[r2SCAN+rVV10] Pb2LiNaF6 [R3]: calculated density = 6.81 g/cm³, formation energy ΔE_cp relative to the most competing phases = 35 meV per atom, cohesive energy = 4.18 eV/atom
[r²SCAN] double perovskite RuLa2LiO6: calculated density = 6.51 g/cm³, formation energy ΔE_cp relative to the most competing phases = -50 meV per atom, cohesive energy = 5.99 eV/atom
[r2SCAN+rVV10] ZnSr2N2 [I4/mmm]: calculated density = 4.76 g/cm³, formation energy ΔE_cp relative to the most competing phases = -149 meV per atom, cohesive energy = 3.80 eV/atom
[r²SCAN] YbCuAs [P-62m]: calculated density = 9.44 g/cm³, cohesive energy = 3.82 eV/atom, density of states at the Fermi level = 0.086 per eV per atom
[GGA-PBE] Rh2SmSi2 [I4/mmm]: calculated density = 8.12 g/cm³, formation energy ΔE_cp relative to the most competing phases = -85 meV per atom, density of states at the Fermi level = 0.49 per eV per atom
[r²SCAN] WTaC2 [P63/mmc]: calculated density = 15.11 g/cm³, cohesive energy = 8.03 eV/atom, density of states at the Fermi level = 0.44 per eV per atom
[r²SCAN] BeO [Pbam]: calculated density = 2.98 g/cm³, formation energy ΔE_cp relative to the most competing phases = 17 meV per atom, cohesive energy = 6.28 eV/atom [experimental value: BeO (P63mc): cohesive energy 283 kcal/mol (four-coordinate structure); BeO (bromellite, P63mc): density 3.02 g/cm³]
[r2SCAN+rVV10] SnHgCs2 [Cmcm]: calculated density = 5.44 g/cm³, formation energy ΔE_cp relative to the most competing phases = -19 meV per atom, cohesive energy = 1.80 eV/atom
[r²SCAN] ilmenite-type CdGeO3: calculated density = 6.83 g/cm³, formation energy ΔE_cp relative to the most competing phases = 10 meV per atom, cohesive energy = 4.33 eV/atom [experimental value: CdGeO3 (diopside type, C2/c): density 5.7 g/cm³ (direct density measurement)]
[r²SCAN] Ga2CoSe4 [I-4]: calculated density = 5.10 g/cm³, formation energy ΔE_cp relative to the most competing phases = -21 meV per atom, cohesive energy = 3.54 eV/atom
[r²SCAN] double perovskite MgBa2TeO6: calculated density = 6.44 g/cm³, formation energy ΔE_cp relative to the most competing phases = -88 meV per atom, cohesive energy = 5.03 eV/atom
[optB86b-vdW] SbSeBr [Pnma]: calculated density = 4.97 g/cm³ [experimental value: density 5.57 g/cm³ (298 K, X-ray)]
[GGA-PBE] V3HO3 [Pm-3m]: calculated density = 5.48 g/cm³, formation energy ΔE_cp relative to the most competing phases = -48 meV per atom, cohesive energy = 5.73 eV/atom, density of states at the Fermi level = 0.53 per eV per atom
[r2SCAN+U] spinel Cr2CdO4: calculated density = 5.81 g/cm³, formation energy ΔE_cp relative to the most competing phases = -42 meV per atom [experimental value: density 5790 kg/m³]
[r²SCAN] CsLuSe2 [P63/mmc]: calculated density = 6.18 g/cm³, formation energy ΔE_cp relative to the most competing phases = -58 meV per atom, cohesive energy = 4.46 eV/atom
[r2SCAN+U] Fe2CuLa4O12 [P-1]: calculated density = 6.64 g/cm³, formation energy ΔE_cp relative to the most competing phases = 68 meV per atom, density of states at the Fermi level = 0.04 per eV per atom